[vdW-DF3-opt2] antifluorite Li2S [Fm-3m]: magnetization M = 0.00 μ_B/atom
[DFT (r2SCAN)] Rb2PbGeCl6 [Pc]: magnetization M = 0.00 μ_B/atom
[DFT (r2SCAN)] Li4ZnN2 [R-3m]: magnetization M = 0.00 μ_B/atom
[DFT (r2SCAN)] Zr4Ni4Pb3Bi [I-42m]: magnetization M = 0.00 μ_B/atom
[r2SCAN+rVV10] FeGaO2(OH)2 [Pm]: magnetization M = 0.00 μ_B/atom
[r2SCAN+rVV10] Pb2CdO2I2 [C2/m]: magnetization M = 0.00 μ_B/atom
[DFT (PBEsol)] LaCuGa4Ge2 [P4/mmm]: magnetization M = 0.00 μ_B/atom
[r2SCAN+rVV10] AgTe2 [P-3m1]: magnetization M = 0.00 μ_B/atom
[DFT (r2SCAN)] Na2CdO2 [I4/mmm]: magnetization M = 0.00 μ_B/atom
[r2SCAN+rVV10] MoO3 [Pmc21]: magnetization M = 0.00 μ_B/atom
[DFT (r2SCAN)] Pd3Be [I-42m]: magnetization M = 0.00 μ_B/atom
[DFT (r2SCAN)] PbBr2 [P42/mnm]: magnetization M = 0.00 μ_B/atom
[DFT (r2SCAN)] 3C-SiC [F-43m]: magnetization M = 0.00 μ_B/atom
[DFT (r2SCAN)] Na2H(OH) [P21/m]: magnetization M = 0.00 μ_B/atom
[DFT (r2SCAN)] Yb2Tl [Pnma]: magnetization M = 0.00 μ_B/atom
[DFT (r2SCAN)] La2NI3 [C2/c]: magnetization M = 0.00 μ_B/atom
[DFT (r2SCAN)] ordered K0.5Na0.5N3 [P4/nbm]: magnetization M = 0.00 μ_B/atom
[DFT (PBE)] CaZnGa4 [P-6m2]: magnetization M = 0.00 μ_B/atom
[DFT (PBEsol)] CaMg5Pd2 [Amm2]: magnetization M = 0.00 μ_B/atom
[r2SCAN+rVV10] vacancy-ordered double perovskite Cs2PdBr6: magnetization M = 0.00 μ_B/atom
[DFT (r2SCAN)] Y2NbRu3 [Cmmm]: magnetization M = 0.00 μ_B/atom
[r2SCAN+rVV10] Hf(CN2)2 [C2/c]: magnetization M = 0.00 μ_B/atom
[DFT (r2SCAN)] BeF6 [I4/mmm]: magnetization M = 0.00 μ_B/atom
[DFT (r2SCAN)] LaPtAs [I41md]: magnetization M = 0.00 μ_B/atom